Simulation summary

| Formula | Space group | Method | avg. distance from V to its 4 NNs [angstrom] |
|---|---|---|---|
| CrGaV2O8 | C2/m | HSE06 | 1.708 |